With r²SCAN+rVV10, we obtain for monoclinic Li2UTe3 in C2/m, no. 12 an average Li Bader charge of 0.90 e, an average U Bader charge of 1.75 e and an average Te Bader charge of -1.19 e.
With r²SCAN+U, we obtain for monoclinic CoAl4B2O10 in P21/c, no. 14 an average Co Bader charge of 1.38 e, an average Al Bader charge of 2.59 e, an average B Bader charge of 2.42 e and an average O Bader charge of -1.66 e.
Calculations on Ba2La3Si7 in P-62m with r²SCAN yield an average Ba Bader charge of 1.15 e, an average La Bader charge of 1.34 e and an average Si Bader charge of -0.91 e.
With r²SCAN, we obtain for tetragonal MgAg4Zn5 in P4/mmm, no. 123 an average Mg Bader charge of 1.55 e, an average Ag Bader charge of -0.35 e and an average Zn Bader charge of -0.03 e.
With r²SCAN+rVV10, we obtain for orthorhombic Ba2Cd3Bi4 in Cmce, no. 64 an average Ba Bader charge of 1.25 e, an average Cd Bader charge of 0.15 e and an average Bi Bader charge of -0.73 e.
Calculations on monoclinic Li2ZrSe3 in C2/m, no. 12 with r²SCAN yield an average Li Bader charge of 0.90 e, an average Zr Bader charge of 2.08 e and an average Se Bader charge of -1.30 e.
Calculations on rhombohedral Yb3Pd4 in R-3, no. 148 with r²SCAN yield an average Yb Bader charge of 1.43 e and an average Pd Bader charge of -1.07 e.
With r²SCAN+rVV10, we obtain for triclinic C12H38B4N2O6 in P-1, no. 2 an average C Bader charge of 0.51 e, an average H Bader charge of -0.10 e, an average B Bader charge of 1.96 e, an average O Bader charge of -1.13 e and an average N Bader charge of -1.71 e.